DFT results

When ZrCl4 on Cl-functionalized α-cristobalite SiO2(101) (4.9 Cl per nm²) (associative (non-dissociative) adsorption at 0.61 nm⁻²) is calculated with r²SCAN+rVV10, the shortest interfacial Zr-Cl bond, adsorbate Zr to substrate Cl is 3.08 Å and the largest-magnitude change in Zr-Cl bond length on adsorption (signed) is 0.024 Å.